crystal  space group  system  method  remark  EA [eV]
Al₂GaAs₃  Cmc2₁  (010)-oriented surface, 10.4 Å thick  HSE06 hybrid DFT  -  3.65
TlY₂CsSe₄  P6̄m2  (112̄0)-oriented surface, 4.1 Å thick  HSEsol  -  2.51
Ag2ZnSiS4  Pmn21  (010) surface, 13.8 Å film  HSE06 hybrid DFT  -  3.22
Cs2PdI2Cl4  I4/mmm  (100) surface, 8.0 Å film  HISS  -  4.24
ordered Mg₀.₈Cd₀.₂Te  R3m  (112̄0)-oriented surface, 9.1 Å thick  SCAN  -  3.30
ordered Mg₀.₅Hg₀.₅Se  Cm  (010)-oriented surface, 10.7 Å thick  DFT (PBEsol)  -  4.47
AlAsSiS  -  In substituting for Al in a sheet, 1 in 12  r2SCAN+D3(BJ)-ATM  doubtful  3.86
ordered W₀.₂₅Mo₀.₇₅SeTe  -  neutral Mo-on-Se antisite defect (Mo_Se) (site 3 of 4) in a sheet, supercell of 72 atoms  DFT-LDA  doubtful  4.73
ordered In₀.₈Ga₀.₂P₀.₈As₀.₂  Imm2  (100)-oriented surface, 6.2 Å thick  TM  -  4.67
Sn₂PbCs₂Te₄  C2/m  (010)-oriented surface, 4.4 Å thick  HSE06 hybrid DFT  -  3.47
scandium(III) sulfide (Sc₂S₃)  C2/c  (010)-oriented surface, 5.4 Å thick  r2SCAN meta-GGA  -  3.68
MgSeO4  I-4  (100) surface, 8.1 Å film  DFT (PBEsol)  -  4.82